- RuCuAl2 (P4/mmm), (110) face, 4.3 Å film: GGA-PBEsol surface energy 1.93 J/m²
- In3GaAs4 (R3m), substitutional zinc on the indium site (site 3 of 3), 16.7% Zn: r²SCAN lattice constant a 4.202 Å, lattice constant c 41.16 Å, mean distance from the doped site to its 4 nearest neighbours 2.494 Å, change in volume per atom -3.175 %
- Ba2IrO4 (I4/mmm), (001) face, 13.1 Å film: LDA work function 2.36 eV
- SnSSe (P6_3mc), atomically thin sheet, 4 layers: PBE+D3(BJ) cleavage energy 0.36 J/m²
- Ti3GaAl2 (P2/m), (001) face, 20.8 Å film: LDA calculated band gap 0.00 eV
- AlGa3N2P2 (P3m1): r²SCAN+D3(BJ)-ATM density of states within about 0.4 eV of the Fermi level 0.054 states/eV per atom
- InBAs2 (R3m), (11-20) face, 7.6 Å film: GGA-PBEsol ionization potential 4.80 eV
- Nb3VN4 (P-6m2), (11-20) face, 4.4 Å film: SevenNet-l3i5 (machine-learned potential) surface energy 1.56 J/m²